{"formula": "MgAl2S4", "sg": "Pnma", "xc": "r2SCAN", "κph,a (300 K, r2SCAN BTE) [W m-1 K-1]": 3.54, "κ_lat,b (300 K, BTE, r2SCAN) [W m-1 K-1]": 5.39, "κL along c at 300 K (r2SCAN-BTE) [W m-1 K-1]": 7.30, "thermal-conductivity-weighted median phonon mean free path at 300 K from r2SCAN BTE calculations [nm]": 33.3, "isotopically pure average lattice thermal conductivity at 300 K (r2SCAN, BTE) [W m-1 K-1]": 5.48, "proportion of heat-carrying phonon scattering due to four-phonon interactions in an r2SCAN BTE calculation at 300 K [%]": 5.0}
{"formula": "monoclinic YV3O9", "sg": "P21/m, No. 11", "xc": "r2SCAN", "κph,a (300 K, r2SCAN BTE) [W m-1 K-1]": 1.69, "κ_lat,b (300 K, BTE, r2SCAN) [W m-1 K-1]": 2.87, "κL along c at 300 K (r2SCAN-BTE) [W m-1 K-1]": 1.99, "thermal-conductivity-weighted median phonon mean free path at 300 K from r2SCAN BTE calculations [nm]": 5.6, "isotopically pure average lattice thermal conductivity at 300 K (r2SCAN, BTE) [W m-1 K-1]": 2.15, "proportion of heat-carrying phonon scattering due to four-phonon interactions in an r2SCAN BTE calculation at 300 K [%]": 12.0}
{"formula": "orthorhombic Y2SO6", "sg": "P212121, No. 19", "xc": "r2SCAN", "κph,a (300 K, r2SCAN BTE) [W m-1 K-1]": 4.19, "κ_lat,b (300 K, BTE, r2SCAN) [W m-1 K-1]": 4.84, "κL along c at 300 K (r2SCAN-BTE) [W m-1 K-1]": 4.74, "thermal-conductivity-weighted median phonon mean free path at 300 K from r2SCAN BTE calculations [nm]": 44.2, "isotopically pure average lattice thermal conductivity at 300 K (r2SCAN, BTE) [W m-1 K-1]": 4.60, "proportion of heat-carrying phonon scattering due to four-phonon interactions in an r2SCAN BTE calculation at 300 K [%]": 3.0}
{"formula": "triclinic Ba6Mg11F34", "sg": "P-1, No. 2", "xc": "r2SCAN", "κph,a (300 K, r2SCAN BTE) [W m-1 K-1]": 1.81, "κ_lat,b (300 K, BTE, r2SCAN) [W m-1 K-1]": 1.83, "κL along c at 300 K (r2SCAN-BTE) [W m-1 K-1]": 1.82, "thermal-conductivity-weighted median phonon mean free path at 300 K from r2SCAN BTE calculations [nm]": 24.7, "isotopically pure average lattice thermal conductivity at 300 K (r2SCAN, BTE) [W m-1 K-1]": 1.78, "proportion of heat-carrying phonon scattering due to four-phonon interactions in an r2SCAN BTE calculation at 300 K [%]": 9.0}
{"formula": "trigonal SrCa2O3", "sg": "P-3m1, No. 164", "xc": "r2SCAN", "κph,a (300 K, r2SCAN BTE) [W m-1 K-1]": 9.52, "κ_lat,b (300 K, BTE, r2SCAN) [W m-1 K-1]": 9.52, "κL along c at 300 K (r2SCAN-BTE) [W m-1 K-1]": 8.25, "thermal-conductivity-weighted median phonon mean free path at 300 K from r2SCAN BTE calculations [nm]": 32.1, "isotopically pure average lattice thermal conductivity at 300 K (r2SCAN, BTE) [W m-1 K-1]": 9.18, "proportion of heat-carrying phonon scattering due to four-phonon interactions in an r2SCAN BTE calculation at 300 K [%]": 6.4}
{"formula": "Gd3AuO6", "sg": "P-1", "xc": "r2SCAN", "remark": "without scattering by spins", "κph,a (300 K, r2SCAN BTE) [W m-1 K-1]": 6.96, "κ_lat,b (300 K, BTE, r2SCAN) [W m-1 K-1]": 7.57, "κL along c at 300 K (r2SCAN-BTE) [W m-1 K-1]": 5.66, "isotopically pure average lattice thermal conductivity at 300 K (r2SCAN, BTE) [W m-1 K-1]": 6.68, "largest principal value of the r2SCAN BTE lattice thermal conductivity tensor at 300 K [W m-1 K-1]": 7.76}
{"formula": "tetragonal Al2GeS", "sg": "I-42d, No. 122", "xc": "r2SCAN", "κph,a (300 K, r2SCAN BTE) [W m-1 K-1]": 16.35, "κ_lat,b (300 K, BTE, r2SCAN) [W m-1 K-1]": 16.35, "κL along c at 300 K (r2SCAN-BTE) [W m-1 K-1]": 17.40, "thermal-conductivity-weighted median phonon mean free path at 300 K from r2SCAN BTE calculations [nm]": 146.9, "isotopically pure average lattice thermal conductivity at 300 K (r2SCAN, BTE) [W m-1 K-1]": 17.46, "proportion of heat-carrying phonon scattering due to four-phonon interactions in an r2SCAN BTE calculation at 300 K [%]": 6.9}
{"formula": "triclinic Sr4ZrN4", "sg": "P-1, No. 2", "xc": "r2SCAN+rVV10", "κph,a (300 K, r2SCAN BTE) [W m-1 K-1]": 2.75, "κ_lat,b (300 K, BTE, r2SCAN) [W m-1 K-1]": 2.99, "κL along c at 300 K (r2SCAN-BTE) [W m-1 K-1]": 2.86, "thermal-conductivity-weighted median phonon mean free path at 300 K from r2SCAN BTE calculations [nm]": 30.2, "isotopically pure average lattice thermal conductivity at 300 K (r2SCAN, BTE) [W m-1 K-1]": 2.93, "proportion of heat-carrying phonon scattering due to four-phonon interactions in an r2SCAN BTE calculation at 300 K [%]": 9.3}
{"formula": "monoclinic CaTiGeO5", "sg": "C2/c, No. 15", "xc": "r2SCAN", "κph,a (300 K, r2SCAN BTE) [W m-1 K-1]": 2.79, "κ_lat,b (300 K, BTE, r2SCAN) [W m-1 K-1]": 2.19, "κL along c at 300 K (r2SCAN-BTE) [W m-1 K-1]": 2.97, "thermal-conductivity-weighted median phonon mean free path at 300 K from r2SCAN BTE calculations [nm]": 2.3, "isotopically pure average lattice thermal conductivity at 300 K (r2SCAN, BTE) [W m-1 K-1]": 2.67, "proportion of heat-carrying phonon scattering due to four-phonon interactions in an r2SCAN BTE calculation at 300 K [%]": 11.6}
{"formula": "monoclinic CuMg2InSe4", "sg": "Cm, No. 8", "xc": "r2SCAN+rVV10", "κph,a (300 K, r2SCAN BTE) [W m-1 K-1]": 3.96, "κ_lat,b (300 K, BTE, r2SCAN) [W m-1 K-1]": 4.51, "κL along c at 300 K (r2SCAN-BTE) [W m-1 K-1]": 3.47, "thermal-conductivity-weighted median phonon mean free path at 300 K from r2SCAN BTE calculations [nm]": 60.8, "isotopically pure average lattice thermal conductivity at 300 K (r2SCAN, BTE) [W m-1 K-1]": 4.03, "proportion of heat-carrying phonon scattering due to four-phonon interactions in an r2SCAN BTE calculation at 300 K [%]": 17.2}
{"formula": "triclinic CaGe2O5", "xc": "r2SCAN", "κph,a (300 K, r2SCAN BTE) [W m-1 K-1]": 7.06, "κ_lat,b (300 K, BTE, r2SCAN) [W m-1 K-1]": 7.27, "κL along c at 300 K (r2SCAN-BTE) [W m-1 K-1]": 7.49, "thermal-conductivity-weighted median phonon mean free path at 300 K from r2SCAN BTE calculations [nm]": 29.7, "isotopically pure average lattice thermal conductivity at 300 K (r2SCAN, BTE) [W m-1 K-1]": 7.64, "proportion of heat-carrying phonon scattering due to four-phonon interactions in an r2SCAN BTE calculation at 300 K [%]": 5.7}
{"formula": "Ga4Sb3As", "sg": "P-43m", "xc": "r2SCAN+rVV10", "κph,a (300 K, r2SCAN BTE) [W m-1 K-1]": 25.83, "κ_lat,b (300 K, BTE, r2SCAN) [W m-1 K-1]": 25.83, "κL along c at 300 K (r2SCAN-BTE) [W m-1 K-1]": 25.83, "thermal-conductivity-weighted median phonon mean free path at 300 K from r2SCAN BTE calculations [nm]": 284.5, "isotopically pure average lattice thermal conductivity at 300 K (r2SCAN, BTE) [W m-1 K-1]": 26.28, "proportion of heat-carrying phonon scattering due to four-phonon interactions in an r2SCAN BTE calculation at 300 K [%]": 14.0, "measured": "GaAs0.25Sb0.75 (alloy, F-43m): thermal conductivity = 0.058 W/(cm K) (ceramic, 300 K, total, hot pressed)"}